Simulation summary

Q: What does r²SCAN give for Y3SiTe2 (space group Immm)?
A: The phonon cutoff energy is 40 meV.

Q: What does r²SCAN give for tetragonal ZrSiS (space group No. 129)?
A: The phonon cutoff energy is 49 meV.